DFT results

r2SCAN predicts that HfZnAl [P63/mmc] has a D(EF) with spin-orbit interaction of 0.32 per eV per atom and a cohesive energy with SOC of 4.11 eV per atom.
r2SCAN predicts that Fe3Co3Si2 [Pmmm] has a density of states at the Fermi energy of 0.26 per eV per atom.
r2SCAN predicts that YPuO2Te [I4mm] has an electron DOS mass mde of 3.2 m0, a Nc at 300 K of 1.4e+20 per cm³, a gap to the next-higher conduction band in the same spin channel of 0.11 eV, an energy separation to the opposite-spin conduction band minimum of 0.90 eV, an effective mass (holes) of 7.0 m0 and a hole density-of-states effective mass of 10 m0.
r2SCAN predicts that Au2AgMg2 [#12] has an occupation n_4d per Ag atom of 9.9, a mean energy of the filled silver 4d states measured from the Fermi level of -5.34 eV, an occupation n_5d per Au atom of 9.8 and a mean energy of the filled gold 5d states measured from the Fermi level of -4.85 eV.
r2SCAN predicts that CrFe3 [Fm-3m] has a volume magnetization μ0M of 1.39 T and a spin polarization P at the Fermi energy of 28 %.
r2SCAN gives Ir2CrV [#123] an ε″ (interband, 0.5 eV) of 82, an ε″ (interband, 0.75 eV) of 71, an ε″ (interband, 1 eV) of 81, an ε″ (interband, 1.25 eV) of 54, an ε″ (interband, 1.5 eV) of 52 and an ε″ (interband, 2 eV) of 33.
r2SCAN shifted to the HSE06 gap predicts that Na4TbY3S8 [R-3m] (remark: 4f levels left out) has a photon energy at which the direct absorption coefficient reaches 1 μm⁻¹ of 4.03 eV, a computed blueshift of the absorption onset from the bandgap of 0.79 eV, a photon energy at which the direct absorption coefficient reaches 10 μm⁻¹ of 4.09 eV, a direct absorption coefficient at 589 nm of 0.00 per μm and an ideal solar cell efficiency η (thickness L = 0.5 μm, direct absorption) of 0.1 %.
HSE06 predicts that Pu2TlCl6 [#162] has a computed minimum direct energy gap of 0.58 eV.
r2SCAN+rVV10 gives Pb4GeS5 [#79] an E_hull of 48 meV/atom, a cohesive energy of the solid of 3.75 eV per atom, a mass density of 6.98 g/cc and a formation energy E_f calculated with spin–orbit coupling (SOC) of -0.466 eV per atom.
r2SCAN predicts that PtYGe [#187] has a volume-normalised absorption cross-section of a small spherical particle in water over 400–700 nm of 21 μm²/μm³ and a volume-normalised absorption cross-section of a small spherical particle in water over 700–1350 nm of 7.2 μm²/μm³.
r2SCAN gives HfCs3F8 [#121] a formation energy from the elements of -3.25 eV per atom.
r2SCAN gives C4H4CdN4O6 [#14] a r2SCAN band gap without spin-orbit coupling of 2.88 eV.
r2SCAN gives NbEuF6 [#166] a computed energy gap of 0.09 eV.
r2SCAN+rVV10 predicts that arsenic monoselenide [#51] has a CIELAB lightness L* of 67, a CIELAB a* of 2, a b* value of 3 and a chroma (C*ab) of 3.
r2SCAN+rVV10 shifted to the HSE06 gap gives Hg3Tl2Se4 [#15] a n∞ of 3.08, a high-frequency dielectric constant ε∞ of 9.50, a refractive index n (λ = 589 nm) of 3.68, an optical birefringence (λ → ∞) of 0.269, a birefringence value (Δn) at λ = 589 nm of 0.174 and a photon energy at which the direct absorption coefficient reaches 1 μm⁻¹ of 2.15 eV.
r2SCAN gives Zr3HgRb2O8 [#160] an E(VB) − E(VB−1) of 0.00 eV.
r2SCAN gives Au4Fe [#139] a D(EF) with spin-orbit interaction of 0.42 per eV per atom.
r2SCAN gives Zr9Mo4Ru [P63/mmc] an unscreened plasma energy of the conduction electrons of 2.27 eV, a minimum Drude plasma frequency over polarization directions of 2.19 eV, a lowest plasmon excitation energy of 10.56 eV, a LSPR quality factor −ε′/ε″ (λ = 633 nm) of 0.17, a solar energy absorption of an opaque layer of 36 % and a visible light transmission (VLT) through a 10 nm film of 16 %.
r2SCAN gives Fe3MnSi8 [#123] a ρλ figure of merit along the worst transport axis of 56.8 ×10⁻¹⁶ Ω m² and a charge-current spin polarization Pj of -18 %.
r2SCAN+U predicts that KTi8O16 [P-1] has a volume magnetization μ0M of 0.038 T and a spin polarization P at the Fermi energy of 100 %.
r2SCAN shifted to the HSE06 gap predicts that Mo2ScTlO8 [#164] has a photon energy at which the direct absorption coefficient reaches 1 μm⁻¹ of 4.88 eV, a computed blueshift of the absorption onset from the bandgap of 0.07 eV, a photon energy at which the direct absorption coefficient reaches 10 μm⁻¹ of 5.20 eV, a direct absorption coefficient at 589 nm of 0.00 per μm and an ideal solar cell efficiency η (thickness L = 0.5 μm, direct absorption) of 0.0 %.
r2SCAN gives Y2ZnAl [Fm-3m] an ε″ (interband, 3 eV) of 17 and an ε″ (interband, 5 eV) of 4.2.
r2SCAN gives Ga5Au [#12] an unscreened plasma energy of the conduction electrons of 5.94 eV, a minimum Drude plasma frequency over polarization directions of 4.81 eV, a lowest plasmon excitation energy of 14.19 eV, a LSPR quality factor −ε′/ε″ (λ = 633 nm) of 0.72, a solar energy absorption of an opaque layer of 22 % and a visible light transmission (VLT) through a 10 nm film of 10 %.
r2SCAN gives Al4Pd2IrSr [#166] a R at λ = 450 nm of 36 %, a R at λ = 550 nm of 55 %, a R at λ = 633 nm of 59 % and a R at λ = 650 nm of 60 %.
r2SCAN+rVV10 predicts that U3PaK4Se8 [#166] has a first-neighbor distance r(Pa–Se) of 2.92 Å, a first-neighbor distance r(U–Se) of 2.95 Å and a first-neighbor distance r(K–Se) of 3.26 Å.
r2SCAN+rVV10 shifted to the HSE06 gap gives Sn2TlCl5 [#140] a n∞ of 2.20, a high-frequency dielectric constant ε∞ of 4.84, a refractive index n (λ = 589 nm) of 2.30, an optical birefringence (λ → ∞) of 0.068, a birefringence value (Δn) at λ = 589 nm of 0.097 and a constringence of 15.
r2SCAN gives Au3La5 [#12] a density of states at the Fermi energy of 1.07 per eV per atom.
r2SCAN+rVV10 gives C14H20O4 [P-1] a band-gap shift per unit pressure of -27.8 meV/GPa, a computed dE_g/d ln V of 0.46 eV, a computed V(∂Eg^dir/∂V) of 0.44 eV and a bulk modulus B of 16.6 GPa.
r2SCAN predicts that IrMo3Ti4 [#47] has a first-neighbor distance r(Ti–Ir) of 2.68 Å and a first-neighbor distance r(Ti–Mo) of 2.70 Å.
r2SCAN predicts that In2Rh3Sc2 [#166] has a density of states at the Fermi energy of 0.47 per eV per atom.
r2SCAN+rVV10 gives C10H12AgN5O3 [C2/c] an electron effective mass at 5° from [101] of 9.9 m0 and a conduction-band effective mass at 26° from the a axis of 24 m0.
r2SCAN+rVV10 predicts that HgAgKSe2 [#12] has an electron effective mass me* along the b direction of 0.090 m0, an electron effective mass at 14° from [101] of 0.22 m0 and an electron effective mass at 19° from [10−1] of 0.48 m0.